Computed values

(CO₂)(TeF₆) (#65)
functional: r2SCAN+rVV10
hole self-trapping energy: 0.28 eV
STH level depth: 0.61 eV

monoclinic bismuth(III) oxide
functional: r²SCAN
hole self-trapping energy: 0.26 eV
STH level depth: 1.00 eV